When a Zn_{In} center in hexagonal C2InMgZr4 (space group P-6m2) (1 in 4) is calculated with DFT-PBEsol, the near-Fermi-level density of states (DOS, window half-width ≈ 0.4 eV) is 0.617 states/eV per atom.

We ran DFT-PBEsol on Ge substituting for Zn in zinc-blende ZnSe (space group F-43m) (1 in 16) and found that its substitutional energy is 1.93 eV.